Simulation summary

When Pd at the fcc Cu Σ27(115)[11̄0] symmetric tilt grain boundary (substituting for Cu 2.6 Å from the boundary plane, one solute atom per 1.00 nm²) is calculated with DFT (r2SCAN) (remark: this method missed its lab check), the impurity segregation energy with respect to the substitutional position in bulk Cu (negative = attractive) is -0.03 eV.